Simulation summary

Compound	Case	Functional	Remark	E_slab+ads − E_slab − E_ads,free [eV]
SiMe3(NMe2) adsorbed on amorphous Ta2O5 with 4.7 OH per nm²	coverage 0.79 per nm², intact	HSE06-D3//r2SCAN+rVV10	not checked against measurements; one small patch, and a learned potential made the glass; the surface is metastable, as it has a lower form; at best metastable, as a reacted form is lower in r2SCAN+rVV10	-1.44